We ran PBEsol on Mo self-diffusion in bulk bcc Mo (remark: the same calculation in r2SCAN missed its lab check) and found that its migration barrier of the Mo self-interstitial is 0.03 eV.